crystal; functional; remark; distance to the nearest Mo atom at the step's foot [Å]; Bader charge at the step's foot [e]; magnitude of the Hirshfeld spin moment at the step's foot [μ_B]
stepped Mo(110) surface with a single Ir adatom at a close-packed step; r2SCAN+rVV10; the slab's magnetism may be an artefact; 2.44; -1.01; 0.00